Calculated properties

Nb2O8TiZr (I4/mmm)
functional: WC
remark: doubtful: it includes the strain energy of another functional's geometry
energy of mixing from NbZrO4 and NbTiO4 in the P4/mmm structure: 2.955 meV/atom